Computed values

With PBEsol on HSE06 geometries, we obtain for an O vacancy with added N (charge +1; 0.6 Å into the orthorhombic Hf0.5Zr0.5O2 from the interface; nearest its centre are N at 0.0 Å, O at 1.5 Å and Zr at 2.0 Å) in a stack of orthorhombic-phase (100) Hf$_{0.5}$Zr$_{0.5}$O$_2$ on top of a-SiO$_2$ (remark: atoms' shifts narrowly missed their lab check; one small model of the interface; the alloy is an ordered stand-in; includes a wider rearrangement of the stack) an initial-state contribution to the defect-induced O 1s binding-energy shift ΔE$_B$, averaged over 2 atoms at a distance of 2.8 Å from the defect center of 0.12 eV, a defect-induced O 1s core-level binding energy shift (initial-state approximation, single atom at 2.9 Å from the defect centre, lower-valued of 2 groups there) of 0.09 eV, a change in O 1s binding energy on introducing the defect (initial-state model, single atom, higher in value of 2 kinds of site 2.9 Å from the defect centre) of 0.22 eV, a defect-induced Si 2p BE shift in the initial-state approximation (one atom, 3.0 Å from the defect center) of 0.21 eV, a defect-induced O 1s core-level binding energy shift (initial-state approximation, single atom at 3.0 Å from the defect centre, lower-valued of 2 groups there) of 0.15 eV and a defect-induced O 1s core-level binding energy shift (initial-state approximation, mean of 2 atoms at 3.0 Å from the defect centre, higher-valued of 2 groups there) of 0.29 eV. With PBEsol ΔSCF on r2SCAN+rVV10 geometries, we obtain for a C atom (bonded to 3 H and N; C-N 1.45 Å) of intact adsorbed Sn(NMe2)4 on clean c-TaN(100) with a distorted structure (coverage 0.65 per nm²) (remark: its lab check passed, but had no case like this; the thin slab distorts; the surface is metastable, as it has a lower form; the slab is probably too thin, so it may be 0.4 eV off; at best metastable, as a reacted form is lower; the hole is probably overscreened in this small cell; a charge-transfer final state, so the main line may lie higher) an E$_B$(C 1s) (E$_F$ = 0, calibrated to one experimental line) of 286.51 eV. Calculations on the Zr$_{\mathrm{Hf}}$-Ti$_{\mathrm{Hf}}$ complex in orthorhombic HfO$_2$ in Pca2$_1$ (charge -2, spin 1, about C1 symmetry, nucleus: Hf with 7 O at 2.06 to 2.23 Å, 3.38 Å from the atom with the most spin) with DD-PBE0 on HSE06 geometries (remark: the electron may be partly the host's own) yield a N↑ − N↓ in the atom's Voronoi cell of 0.010 electrons. Calculations on a Cl atom (in Cl3Ti; bonded to Ti; one of 3 alike) of the adsorbed product of the step O-H* + TiCl4 → O-TiCl3* + HCl on hydroxylated wurtzite ZnO(10-10) slab with surface densities of 3.0 terminal OH, 3.0 bridging OH and 3.0 H$_2$O per nm² (coverage 0.75 per nm²) with r2SCAN ΔSCF on r2SCAN+rVV10 geometries (remark: not checked against measurements; the product may have lower forms) yield a ΔBE(Cl 2p3/2) vs. Cl bonded to Ti in TiCl$_4$(g) of -3.50 eV, an initial-state contribution to the Cl 2p3/2 core-level shift relative to Cl bonded to Ti in gas-phase TiCl$_4$ of -2.51 eV and a final-state contribution to the Cl 2p3/2 core-level shift relative to Cl bonded to Ti in gas-phase TiCl$_4$ of -0.99 eV. Calculations on the elementary step SiH$_3$N(CH$_3$)$_2$* → SiH$_2$N(CH$_3$)$_2$* + H* on tetragonal MoSi$_2$(112) (Si termination) with CO pre-adsorbed at 8.1 per nm² (1.24 nm² cell) with rev-vdW-DF2 (remark: this method missed its lab check on clean surfaces' barriers; the surface itself rearranges; the layer rearranges into a lower form than its reference; the layer has a lower arrangement that the search missed; counts from the reactant's rearranged layer; the top may be too high, as its layer is in a higher form than the reactant's; may include a further rebuilding of the surface; only an estimate, as no saddle converged) yield an E$_{TS}$ − E$_{IS}$, with the adsorbed reactant as initial state of 1.07 eV. Calculations on nitrogen substituting for oxygen near the interface of amorphous HfO$_2$ on amorphous In$_2$O$_3$ (5.5 Å into the amorphous In2O3 from interface 1) with HISS (remark: one site in one model; a metastable level in HSE06; includes a wider rearrangement of the stack; a lower state of another sort isn't counted; an unsure charge correction; the same calculation in HSE06 missed its lab check) yield a (+6/+5) charge transition level above the a-In$_2$O$_3$ VBM of 1.65 eV. With r2SCAN ΔSCF on r2SCAN+rVV10 geometries, we obtain for a Cl atom (bonded to 3 Pt of the surface; one of 2 alike) of the adsorbed product of the step SiH2Cl* → SiH2* + Cl* (earlier: SiH2Cl2 dissociates at its bond to Cl) on clean Pt(111) surface (coverage 0.94 per nm²) (remark: not checked against measurements; the program warned about the relaxation's electronic state; the product may have lower forms) a Cl 2p3/2 BE shift (after adding the work function of the surface without adsorbates, reference: Cl attached to Si in SiH$_2$Cl$_2$ vapor) of -2.43 eV, a Cl 2p3/2 BE shift, initial-state part (adsorbate-free surface WF added, reference: Cl bonded to Si in gas-phase SiH$_2$Cl$_2$) of 1.51 eV and a Cl 2p3/2 BE shift due to final-state effects, referenced to Cl bound to Si in SiH$_2$Cl$_2$ vapor (WF of the adsorbate-free surface added to the BE) of -3.94 eV. With ωB97X-V, we obtain for the reactant complex of the gas-phase abstraction CoH(PF3)4 + H → Co(PF3)4 + H2 (doublet) a d(Co–H) for the bond broken by the reaction of 1.50 Å, a Mayer bond order for the cobalt–hydrogen bond that undergoes cleavage in the reaction of 0.71, an internuclear distance R(H–H) of the bond created by the reaction of 1.89 Å and a MBO(H–H) for the bond made in the reaction of 0.05. With binary-encounter-Bethe (BEB) theory on Hartree-Fock orbitals with an ωB97M-V threshold, we obtain for gaseous AlH2(OEt) (name: ethoxodihydridoaluminium) (remark: this method missed its lab check) a peak electron-impact total ionization cross section (TICS) of 10.4 Å². Calculations on the Si adatom on Si/W-terminated C11b WSi2(103) (ideal cut) with RPBE (remark: not checked against measurements; this ideal face wouldn't be stable in equilibrium; may not be converged with the cell's size) yield an E$_f$^eff at 300 °C (relative to stoichiometric bulk) of -0.39 eV. With r²SCAN, we obtain for the Mg$_{\mathrm{Al}}$-B$_{\mathrm{Al}}$ complex in AlN (charge +1, Cs symmetry, atom: the defect's B, with 3 N as neighbours) an Einstein wavenumber ν̃_E in the stiffest direction with the remaining atoms held fixed of 888 1/cm, an Einstein wavenumber along the intermediate principal axis (all other atoms fixed) of 790 1/cm and a single-atom vibrational frequency in the softest direction with all other atoms frozen of 650 1/cm. Calculations on the O$_{\mathrm{i}}$-Sb$_{\mathrm{Ge}}$ complex in Ge (at the measured lattice, charge +1, C1 symmetry, local vibrational mode: the 2nd highest of 2) with HSE06 yield a vibrational wavenumber in the harmonic approximation using a cell with 64 sites and a single k point of 436 1/cm. Calculations on the surface reaction Ni(CH$_2$CHCH$_2$)$_2$(a) → Ni(CH$_2$CHCH$_2$)(a) + CH$_2$CHCH$_2$(a) over Ni-terminated Ni$_2$Si(100) (δ phase, axes b < a < c) with optB88-vdW//rev-vdW-DF2 (remark: this method puts whole depositions too far uphill) yield a reaction energy with each species adsorbed separately of -0.33 eV. Calculations on the Ti$_{\mathrm{Zr}}$-Ca$_{\mathrm{Zr}}$ complex in monoclinic ZrO$_2$ (charge -1, spin 1/2, about C1 symmetry, nucleus: Zr with 7 O at 1.99 to 2.35 Å, 2.19 Å from the atom with the most spin) with r2SCAN on HSE06 geometries (remark: this charge is never the stable one; the isotropic part lacks core polarization; in a test radical the isotropic part was over 25% off the all-electron value) yield a ⁹¹Zr anisotropic hyperfine coupling constant b (A∥ = a + 2b) of -0.61 MHz. Calculations on the N$_{\mathrm{B}}$-C$_{\mathrm{B}}$ complex in h-BN (at the measured lattice, charge 0, spin 1/2, about C1 symmetry, nucleus: B with 3 N at 1.43 to 1.44 Å, 2.42 Å from the atom with the most spin, the higher in isotropic coupling's size of 2 such) with DD-PBE0 on HSE06 geometries yield a ¹¹B Fermi contact term A$_{iso}$ of 17.2 MHz, an axial part b of the boron-11 hyperfine tensor (where A∥ = a + 2b) of 2.77 MHz, a nuclear quadrupole coupling constant of ¹¹B of 3.64 MHz and a N↑ − N↓ in the atom's Voronoi cell of 0.017 electrons. With PBEsol on HSE06 geometries, we obtain for the V$_{\mathrm{As}}$-Zn$_{\mathrm{Ga}}$ complex in GaAs (charge +1, spin 1/2, about Cs symmetry, nucleus: As with 4 Ga at 2.45 to 2.46 Å, 6.19 Å from the atom with the most spin) (remark: this charge is never the stable one; the sign means little, as η is near 1) a ⁷⁵As nuclear quadrupole coupling constant of -5.21 MHz. Calculations on Mn occupying Si sites at the coincidence-lattice interface of tetragonal MoSi$_2$(110) against Ta-terminated TaN(0001) (WC structure) (one solute atom per 0.71 nm², matched at 4:9 surface cells, rotated by 0.1°, TaN strained by 2.8% and 2.5%) with GGA-PBEsol (remark: the same calculation in r2SCAN missed its lab check; an idealized interface, with no sites tried inside the TaN; the conductor would break within itself first) yield a ΔW$_{sep}$ per solute atom (Rice-Wang), solute on the MoSi$_2$ fracture surface, negative for embrittlement of -0.12 eV. With r2SCAN ΔSCF on HSE06 geometries, we obtain for an added B atom (bonded to 2 O at 1.36 Å and 1 Si at 2.07 Å; 1.0 Å into the amorphous SiO2 from the interface) at a Si dangling bond (backed by two O and one Si) with B in place of the Si (charge 0; 1.0 Å into the amorphous SiO2 from the interface) in a stack of SiO$_2$/Si(110) (remark: atoms' shifts narrowly missed their lab check; one small model of the interface) a Si-VBM-referenced B 1s binding energy E$_b$ with single-line calibration to experiment of 191.20 eV. Calculations on TiAl3 in I4/mmm (D022 structure, in shear on (001) along [010], other stresses relaxed) with GGA-PBEsol yield a τ$_{true}$ at shear strain γ = 1.4% of 1.38 GPa, a τ$_{true}$ at shear strain γ = 3.5% of 3.43 GPa, a τ$_{true}$ at shear strain γ = 7% of 6.73 GPa, a τ$_{true}$ at shear strain γ = 10.5% of 9.73 GPa, a τ$_{true}$ at shear strain γ = 14% of 12.2 GPa and a τ$_{true}$ at shear strain γ = 17.5% of 14.2 GPa. With ωB97X-D3(BJ), we obtain for the transition state of the gas-phase ligand metathesis of Nb(CH$_3$)$_3$F$_2$ with Al(CH$_3$)$_3$ yielding Nb(CH$_3$)$_4$F and Al(CH$_3$)$_2$F (singlet path, step 2 of 2) an aluminum–fluorine distance for the bond that the reaction forms of 1.68 Å and an Al-F MBO (bond formed on reaction) of 1.00. Calculations on Al(C2H5)2 adsorbed on Al/Ru-terminated RuAl(110) with RPBE//rev-vdW-DF2 (remark: the same calculation in rev-vdW-DF2 missed its lab check) yield a formation energy w.r.t. Al(s) + CH$_4$(g) + H$_2$(g) of 2.27 eV. With ωB97M-V//ωB97X-D3(BJ), we obtain for the gas-phase dissociation LaH(tBu)2⁻ (rearranged) → La(tBu)2⁻ (rearranged) + H (remark: not checked against measurements) a ΔE$_{diss}$(0 K) of 2.84 eV. With r2SCAN with half a core hole, we obtain for an O atom (neighbours Ga at 1.81 Å (which has 4 O), Zn at 2.03 Å (4 O), In at 2.12 Å (6 O)) in amorphous In-Ga-Zn-O (In:Ga:Zn = 1:4:1) (defect-free, quenched sample 6, 1 eV broadening, energy scale calibrated to ZnO's measured peak) (remark: not checked against measurements; a learned potential made the glass) a cross section at the 1st of 3 maxima in the O K-edge NEXAFS spectrum of 1.27 Mb, an O K-edge XANES peak height (absolute cross section, 2nd of 3 peaks) of 0.88 Mb and a σ$_{peak}$ (O K-edge XAS, peak 3 of 3) of 0.74 Mb. Calculations on the V$_{\mathrm{Zn}}$-Na$_{\mathrm{Zn}}$ complex in zinc blende ZnS (charge -1, atom: Na with 5 S at 2.61 to 2.89 Å and 2 Zn at 2.97 Å, part of the defect) with PBEsol ΔSCF on r2SCAN geometries (remark: such values missed their lab check, which had only other elements) yield a ΔE$_B$(Na 1s) relative to Na_Zn (q = -1) of 0.80 eV. With r²SCAN, we obtain for an O atom (bonded to 3 In and 1 Ga; 3.62 Å from the defect) at interstitial H (charge +1; as a hydroxyl; nearest metals In at 2.4 Å, In at 2.4 Å, In at 2.7 Å, Ga at 2.7 Å and Ga at 2.9 Å) in a-In-Ga-O (cation ratio In:Ga = 2:1) (remark: such values missed their lab check; a learned potential made the glass) a C_Q(¹⁷O) of -3.37 MHz and a η$_Q$ of 0.35. Calculations on the elementary step HCOOH(ad) → CHOH(ad) + O(ad) on acac-modified Rh(111) (ligand density 1.3 nm⁻²) (1.57 nm² cell, acac: acetylacetonate) with rev-vdW-DF2 (remark: the barrier may be too high, as the path starts above the reactants' lowest state) yield a r(O···C) of the scissile bond in the transition structure of 2.01 Å, a magnitude of the TS imaginary frequency with the slab atoms held fixed of 400 1/cm, a net Bader charge on the adsorbate in the activated complex of -0.53 e and a zero-point vibrational energy correction to the forward reaction barrier of -0.03 eV. Calculations on gaseous V(NCO)4 (name: tetrakis(isocyanato)vanadium) with G0W0@ωB97X-D3(BJ)//ωB97X-D3(BJ) (remark: not checked against measurements) yield a negative of the energy of occupied level 7 relative to vacuum, counted from the highest, degenerate levels grouped of 16.3 eV, a negative of the energy of occupied level 8 relative to vacuum, counted from the highest, degenerate levels grouped of 16.4 eV, a negative of the energy of occupied level 9 relative to vacuum, counted from the highest, degenerate levels grouped of 16.9 eV, a negative of the energy of occupied level 10 relative to vacuum, counted from the highest, degenerate levels grouped of 17.3 eV, a negative of the energy of occupied level 11 relative to vacuum, counted from the highest, degenerate levels grouped of 18.1 eV and a negative of the energy of occupied level 12 relative to vacuum, counted from the highest, degenerate levels grouped of 18.5 eV. With r2SCAN ΔSCF, we obtain for a Ga atom (neighbours O at 1.86, 1.88 and 1.94 Å; H at 1.56 Å; nearest metal Ga at 3.13 Å; 1.56 Å from the defect) at an O vacancy holding one H (charge -1; as H on metal; the missing O was bonded to 3 Ga; nearest metals Ga at 1.5 Å, Ga at 1.7 Å, Ga at 2.1 Å, Zn at 3.6 Å and Ga at 3.6 Å) in a-Ga-Zn-O (cation ratio Ga:Zn = 2:1) (remark: not checked against measurements; a learned potential made the glass; metals trap two of the electrons; without the cell's charged background, about 0.2 eV higher per unit of positive charge) a ΔE$_B$(Ga 2p) with respect to the pristine-film Ga average of -0.18 eV. With HSE06, we obtain for a Fe$_{\mathrm{Hf}}$ center in HfZrO$_4$ in Pc (polar orthorhombic phase, Hf and Zr in alternate (001) planes, charge +1, spin 5/2, about C1 symmetry, nucleus: O with 1 Fe at 1.88 Å, 1 Hf at 2.11 Å and 1 Zr at 2.23 Å, 1.88 Å from the atom with the most spin) (remark: a lower, rearranged state exists) an oxygen-17 hyperfine interaction tensor eigenvalue closest to zero of 2.27 MHz, an intermediate-magnitude principal value of the ¹⁷O hyperfine tensor of -3.73 MHz, a principal component of A(¹⁷O) with the largest absolute value of -13.4 MHz and a core-polarisation term of the isotropic ¹⁷O HFCC of 1.45 MHz. With HSE06 ΔSCF, we obtain for an O atom (bonded to 2 Si at 1.57 to 1.68 Å with an angle of 132°; 2.9 Å from the defect's centre; 3.2 Å into the amorphous SiO2 from the interface at the Ga face (0001) of GaN) at an O vacancy (charge +2; 0.7 Å into the amorphous SiO2 from the interface at the Ga face (0001) of GaN) in a stack of SiO$_2$/GaN (polar faces) (remark: atoms' shifts narrowly missed their lab check; one small model of the interface) an O 1s CLS vs. the same atom with the defect absent of 2.22 eV. Calculations on the reaction Zn-O + NH3 → Zn-NH2 + H-O of one molecule with one Zn-O bond in amorphous phase of ZnSnO$_3$ (at the bond with the lowest transition state found) with r2SCAN on r2SCAN+rVV10 geometries (remark: barely checked against measurements; a learned potential made the glass; probably about 0.2 eV too low, to judge by coupled cluster on molecules; the search is unsure in glasses with a metal; a higher saddle may lie on the way) yield an energy barrier relative to the most stable pre-reaction complex at the bond of 0.60 eV. Calculations on a surface O atom (bonded to 3 Al; 2.8 Å below the adsorbate-free surface's top heavy atom) beside intact adsorbed pyridine on clean a-Al$_2$O$_3$ slab (coverage 0.90 per nm²) with HSE06 ΔSCF on r2SCAN+rVV10 geometries (remark: one small patch, and a learned potential made the glass; a bond of the surface opens) yield an E$_B$(O 1s) (adsorbate-free surface E$_{vac}$ = 0, calibrated to one experimental line) of 536.37 eV and a XPS chemical shift of O 1s from the substrate component of -0.46 eV.